First-principles data

Formula & Space group & System & Method & Remark & Result \\
\hline
m-HfO2 & - & point defect Mo(i), charge -1, spin 1/2, about C1 symmetry, nucleus: O with 3 Hf at 2.12 to 2.14 Å and 1 Mo at 2.14 Å, 2.14 Å from the atom with the most spin & HSE06 hybrid DFT & - & Fermi contact hyperfine coupling a_iso of ¹⁷O -5.30 MHz; oxygen-17 anisotropic hyperfine constant b, defined by A∥ = a + 2b -6.09 MHz; oxygen-17 quadrupole coupling constant (QCC) -1.87 MHz; quadrupole asymmetry parameter 0.56; atomic spin population (Voronoi partitioning) 0.043 electrons; net s-electron spin within the atom's projector augmented-wave sphere 0.001 electrons \\
α-quartz SiO2 & P3221 & F(O)–V(Si) pair, charge -2, spin 1/2, about C1 symmetry, nucleus: O with 2 Si at 1.61 to 1.65 Å, 2.64 Å from the atom with the most spin & r2SCAN on HSE06 geometries & HSE06, which gave the structure, may spread the hole too far; in a test radical the isotropic part was over 25% off the all-electron value & Fermi contact hyperfine coupling a_iso of ¹⁷O -16.1 MHz; oxygen-17 anisotropic hyperfine constant b, defined by A∥ = a + 2b -2.78 MHz \\
alpha-Al2O3 & - & F(O)–V(O) pair, charge 0, spin 1/2, about C1 symmetry, nucleus: O with 4 Al at 1.85 to 2.01 Å, 3.06 Å from the atom with the most spin & DD-PBE0 on HSE06 geometries & - & Fermi contact hyperfine coupling a_iso of ¹⁷O -38.8 MHz; oxygen-17 anisotropic hyperfine constant b, defined by A∥ = a + 2b -5.23 MHz; oxygen-17 quadrupole coupling constant (QCC) 2.56 MHz; atomic spin population (Voronoi partitioning) 0.042 electrons \\